Formula; Symmetry; Theory; Shear modulus [GPa]; Young's modulus [GPa]; ν; D_calc [g/cc]; Hydrostatic bulk modulus [GPa]; Universal anisotropy index (5G_V/G_R + K_V/K_R − 6); measured
Ca2Pd4CuGa3; P-4m2; DFT-r2SCAN; 24.5; 67.9; 0.38; 7.08; 97.0; 0.67; -
Bi₂O₇Se; P1; DFT-r2SCAN; 25.8; 65.7; 0.28; 6.94; 47.9; 0.57; -
FeMn₅; C2/m; DFT-r2SCAN; 54.5; 136; 0.25; 6.82; 88.1; 3.4; -
Ir₂V₂Y; I4/mmm; DFT-r2SCAN; 62.2; 167; 0.34; 10.6; 173; 0.01; -
Ca6Pt2Au; Immm; DFT-r2SCAN; 16.2; 43.1; 0.34; 5.30; 43.7; 2.6; -
Al₅Co₆Sc; Cmmm; DFT-r2SCAN; 119; 286; 0.20; 6.15; 156; 0.10; -
AuAgYLa; F4̄3m; DFT-r2SCAN; 19.3; 53.2; 0.38; 8.71; 72.6; 0.09; -
YRu2SiP; I4mm; DFT-r2SCAN; 107; 266; 0.24; 7.27; 170; 0.17; -
Pd₂Mg₂Y₃; Cmmm; DFT-r2SCAN; 25.9; 67.7; 0.31; 5.12; 57.7; 2.1; -
Bi4SnSe7; P-3m1; r2SCAN+rVV10; 21.7; 54.2; 0.25; 7.27; 33.1; 1.5; Bi4SnSe7 (trigonal): density = 7.324 g/cm³ (calculated from X-ray cell)
BaGeSi; Pmmm; DFT-r2SCAN; 21.7; 54.6; 0.26; 4.68; 33.4; 1.5; -
Sc₈P₃S₄; C2/m; DFT-r2SCAN; 66.2; 162; 0.22; 3.39; 97.0; 0.41; -